cyclo[C(CH2CH3)CHCH(O)CHCH]* → cyclo[C(CHCH3)CHCH(O)CHCH]* + H* on Ru(10-11)
functional: optB88-vdW//rev-vdW-DF2
remark: the same calculation in rev-vdW-DF2 missed its lab check
activation barrier relative to the adsorbed reactant: 0.20 eV